{"formula": "amorphous InGaZnO_x (In/Ga/Zn molar ratio 2/1/1)", "case": "Zn atom (bonded to 5 O; 3.73 Å from the defect) at an O vacancy holding one H (charge +1; as H on metal; the missing O was bonded to 2 Ga and 1 Zn; nearest metals Ga at 1.9 Å, Zn at 1.9 Å, Ga at 2.4 Å, Ga at 2.4 Å and Ga at 3.4 Å)", "xc": "LAK on r2SCAN geometries", "remark": "such values missed their lab check; a learned potential made the glass", "quadrupole coupling C_Q of ⁶⁷Zn [MHz]": -20.6}
{"formula": "beta-Si3N4", "sg": "P63/m", "case": "Sn on Si's site, charge -2, Sn relaxed off the site, like an interstitial beside a vacancy", "xc": "HSE06 (partly with r2SCAN force constants) + T-matrix", "remark": "not checked against measurements; the defect's scattering is probably a little low; a weak resonance can come from the cell's size; this method makes the pure crystal's conductivity far too high", "resonant phonon-scattering frequency [THz]": 3.2}
{"formula": "interstitial C at the Σ3 (111)[1-10] symmetric tilt grain boundary in RhAl with the CsCl structure", "case": "most stable interstitial site, solute coverage of 1 atom per 0.61 nm²", "xc": "r2SCAN", "remark": "not checked against measurements", "segregation energy from an interstitial site in bulk RhAl (negative if bound) [eV]": -2.16}
{"formula": "gaseous SeF2", "xc": "PBE0-D3(BJ)", "Se-F distance (centre to ligand) [Å]": 1.730, "intrinsic atomic orbital charge on the central Se [e]": 0.93, "Bader charge on the central Se [e]": 1.21}
{"formula": "Se-site Ru in free-standing 2H-WSe2 single layer", "xc": "r2SCAN+rVV10", "remark": "a lower bound, as the guest's own compounds aren't counted; not checked against measurements", "formation energy when neutral (W-rich, with Ru from hcp Ru) [eV]": 3.78, "formation energy when neutral (Se-rich, with Ru from hcp Ru) [eV]": 4.59}
{"formula": "bare Cu(111) versus amorphous Al2O3 with 7.2 OH per nm²", "case": "initial uptake of Hf(NO3)4 with no inhibitor, precursor at 10 Pa", "xc": "transition-state theory on rev-vdW-DF2//r2SCAN+rVV10 (no better than guessing on published processes)", "remark": "this method missed its lab check on sticking probabilities; first steps on ideal surfaces, not a film's selectivity; one patch of a glass that a learned potential made; the slab has a lower form; this approach missed its lab check on selectivity; uptake on Al2O3 may be too high; uptake on Cu(111) may be too high", "log10 of the uptake rate on Cu(111) over that on Al2O3 (150 °C)": 0.0, "log10 of the uptake rate on Cu(111) over that on Al2O3 (250 °C)": 0.0, "log10 of the uptake rate on Cu(111) over that on Al2O3 (350 °C)": 0.3}
{"formula": "bare W(110) surface", "case": "one impact of a neutral 25 eV F atom, incidence: normal, aim offset: 0.1 Å from the highest W, impact parameters: 0.10 Å (W, top) and 1.48 Å (W, 2.1 Å below top), slab: 0 K", "xc": "r2SCAN molecular dynamics", "remark": "the pseudopotentials make the closest collision's repulsion too high; one trajectory, not a mean", "kinetic energy of the atoms that stay (at the run's end, after 148 fs) [eV]": 3.28, "gain in potential energy (at the run's end, after 148 fs) [eV]": 4.21, "energy carried off by the damping that stands for the surrounding solid (at the run's end, after 148 fs) [eV]": 0.08}
{"formula": "diamond cubic Si", "sg": "Fd-3m", "case": "carbon-hydrogen pair (C_Si–H_i), charge -1, C3v symmetry, local vibrational mode: the highest of 4, mainly a stretch of C-H", "xc": "r2SCAN", "remark": "rough, as the stretch pulls hard on its neighbours", "isotope shift of the harmonic wavenumber (D in place of the defect's H) [cm-1]": -595.2, "harmonic H/D wavenumber ratio (D in place of the defect's H)": 1.361, "isotope shift of the harmonic wavenumber (¹³C in place of ¹²C at the defect's C) [cm-1]": -6.5}
{"formula": "amorphous InGaZnO_x (In/Ga/Zn molar ratio 3/1/1)", "case": "defect-free", "xc": "r2SCAN ΔSCF", "remark": "such values missed their lab check; a learned potential made the glass", "change in the mean binding-energy difference O 1s less In 3d (relative to crystalline In2O3, highest of 4 quenched samples) [eV]": 0.03, "scatter (1σ) of the change in the mean binding-energy difference O 1s less In 3d (over 4 quenched samples) [eV]": 0.06, "change in the mean binding-energy difference O 1s less Zn 2p (relative to crystalline ZnO, mean over 4 quenched samples) [eV]": -0.44, "change in the mean binding-energy difference O 1s less Zn 2p (relative to crystalline ZnO, lowest of 4 quenched samples) [eV]": -0.51, "change in the mean binding-energy difference O 1s less Zn 2p (relative to crystalline ZnO, highest of 4 quenched samples) [eV]": -0.37, "scatter (1σ) of the change in the mean binding-energy difference O 1s less Zn 2p (over 4 quenched samples) [eV]": 0.06}
{"formula": "AlH(N(CH3)3) adsorbed on Al-terminated Al3Ti(110)", "xc": "optB88-vdW//rev-vdW-DF2", "remark": "the same calculation in rev-vdW-DF2 missed its lab check", "formation energy (against Al(s), CH4(g), NH3(g) and H2(g)) [eV]": 1.37}
{"formula": "CoSi2", "sg": "Fm-3m", "case": "free-standing 1.23 nm thick (111) film, 12 atomic layers, both faces Si-terminated and cut 0.77 Å above the next Co layer, with 8.2 N atoms/nm² adsorbed in an ordered layer on the top face", "xc": "r2SCAN", "remark": "this method missed its lab check on elements' work functions; the adsorbed layer is unstable against desorbing as molecules", "work function (mean of the top and bottom faces) [eV]": 5.39}
{"formula": "gas-phase oxygen atom transfer (OAT) reaction of Ni(CO)3 with N2O forming NiO(CO)3 and N2", "xc": "ωB97X-D3(BJ)", "activation entropy at 298 K and 1 bar (from separated reactants, triplet path) [J/(mol K)]": -118.9, "zero-point contribution to the activation enthalpy (from separated reactants, triplet path) [kJ/mol]": -5.7}
{"formula": "a-InGaZnO4 with 6.9 OH/nm²", "case": "reaction O-H* + WF6 → O-WF5* + HF (first ligand exchange), periodic surface cell, 1.16 nm²", "xc": "r2SCAN+rVV10", "remark": "one patch of a glass that a learned potential made; other bonds change too", "Bader charge of the reacting H atom at the transition state [e]": 0.72, "Bader charge of the reacting W atom at the transition state [e]": 3.41, "Bader charge of the reacting F atom at the transition state [e]": -0.76}
{"formula": "F replacing O in the Ru(0001) / a-SiO2 / Ru(0001) stack with 1.1 O atoms per nm² in excess", "case": "site in the amorphous SiO2 film with 2 Si bonds, 4.6 Å from the electrode's outermost plane at interface 1, 10.5×10¹³ cm⁻²", "xc": "r2SCAN", "remark": "one site in one model; includes a wider rearrangement of the stack; not checked against measurements", "formation energy at the electrode's Fermi level (against F2 molecules and O2 molecules) [eV]": 1.96}
{"formula": "α-cristobalite SiO2(101) with 4.9 single silanols per nm²", "case": "C atom (in a molecule with no bond to the surface; bonded to 2 H, O and C) of intact adsorbed BuOH, coverage 0.61 per nm²", "xc": "r2SCAN ΔSCF on r2SCAN+rVV10 geometries", "remark": "its lab check passed, but had no case like this", "core-level C 1s binding energy (from the vacuum level of the adsorbate-free surface, calibrated to one measured line) [eV]": 292.27}
{"formula": "[Mn(H2O)6]²⁺(aq) ⇌ [Mn(OH)(H2O)5]⁺(aq) + H⁺(aq)", "xc": "ωB97M-V/SMD//B3LYP-D4 with 12 explicit outer waters", "remark": "this method missed its lab check; the method's mean absolute error on like measurements is 1.6 log units", "pKa at 25 °C": 7.8, "standard Gibbs energy of reaction at 25 °C [kJ/mol]": 44.6}
{"formula": "amorphous InGaZnO_x (In/Ga/Zn molar ratio 4/1/1)", "case": "O atom (bonded to 2 In and 1 Ga; 2.77 Å from the defect) at an O vacancy holding one H (charge +1; as H on metal; the missing O was bonded to 3 In and 1 Ga; nearest metals In at 2.2 Å, In at 2.3 Å, Zn at 2.8 Å, In at 2.8 Å and Ga at 3.3 Å)", "xc": "HSE06 on r2SCAN geometries", "remark": "such values missed their lab check; a learned potential made the glass", "quadrupole coupling C_Q of ¹⁷O [MHz]": 5.22}
{"formula": "noncentrosymmetric orthorhombic Pca2₁ polymorph of ZrO2", "case": "ε_biax = -2%, (101) film, monodomain, axes: 1 long, 3 along P (P = 0 in fluorite)", "xc": "PBEsol", "remark": "not checked against measurements", "elastic constant C44 [GPa]": 87, "elastic constant C55 [GPa]": 93, "elastic constant C66 [GPa]": 133}
{"formula": "MgBr(NH2) → Mg(NH2) + Br (gas phase)", "xc": "B2GP-PLYP-D3(BJ)//ωB97X-D3(BJ)", "remark": "not checked against measurements", "bond dissociation energy at 0 K [eV]": 4.19}
{"formula": "free-standing (100)-cut slab of Pbca TiO2 (brookite) containing 6 layers of metal atoms", "case": "indexed with a = 9.2 Å, b = 5.4 Å, c = 5.1 Å, coverage of 4 H2O per 28 Å² on each surface", "xc": "HSE06 on r2SCAN+rVV10 geometries", "remark": "not checked against measurements; some molecules are loosely bound and turn easily; sensitive to the arrangement of H", "magnitude of the difference between its faces' vacuum levels [eV]": 0.01, "change in ionisation energy from the bare film (from the bulk band edge, mean of both faces) [eV]": -1.39}
{"formula": "gas-phase reaction WO2I → WO2 + I", "xc": "RPBE//PBE0-D3(BJ)", "remark": "not checked against measurements", "reaction enthalpy at 298 K [kJ/mol]": 302.1}
{"formula": "Hf", "sg": "P63/mmc", "case": "edge dislocation with b = 1/3⟨11-20⟩ and a prismatic glide plane, Burgers vector b = 1/3⟨11-20⟩, ξ ∥ [0001], glide plane (1-100), periodic dipole array, core–core distance 24 Å", "xc": "RPBE on PBEsol geometries", "remark": "not checked against measurements", "line energy (core and elastic parts) [eV/Å]": 0.905}
{"formula": "clean GaN(10-10) surface", "case": "reaction NH3(g) → NH2* + H* (dissociative adsorption; NH2 goes to the Ga atom and H to the N atom) at two bonded surface atoms (bare Ga and bare N), periodic surface cell, 1.32 nm²", "xc": "rev-vdW-DF2//r2SCAN+rVV10", "remark": "not checked against measurements", "adsorption energy before reaction (negative if bound) [eV]": -1.51}
{"formula": "Sc2Ir", "sg": "Fd-3m", "case": "r2SCAN lattice parameters and atomic positions", "xc": "LAK", "ballistic conductance per area (across the (001) plane) [×10¹⁵ S/m²]": 0.248, "ballistic conductance per area (across the (110) plane) [×10¹⁵ S/m²]": 0.256, "ballistic conductance per area (across the (111) plane) [×10¹⁵ S/m²]": 0.260}